adsorbate-free Mo(110), surface Mo atom (bonded to 10 Mo, and to C and O of the adsorbate; 0.1 Å above the adsorbate-free surface's top heavy atom) beside intact adsorbed EtCOOH, at a coverage of 0.89/nm² | r²SCAN ΔSCF on r²SCAN+rVV10 geometries (remark: its lab check passed, but had no case like this) | Mo 3d5/2 core-electron binding energy (CEBE) from EF on a scale anchored to one measured line 227.79 eV | Mo 3d5/2 binding energy shift relative to the substrate peak -0.11 eV | initial-state contribution to the substrate-referenced molybdenum 3d5/2 binding-energy shift 0.02 eV | final-state component of the Mo 3d5/2 CLS (referenced to the substrate line) -0.13 eV